{"compound": "In2Au4SbBi", "space_group": "I4/mmm, no. 139", "system": "neutral In vacancy defect, 32-atom cell, chemical potentials of the pure elements", "method": "GGA-PBEsol", "remark": "doubtful: it relaxed to a cell whose proportions differ from the given one's by over 8%", "formation energy E_f [eV]": 1.01}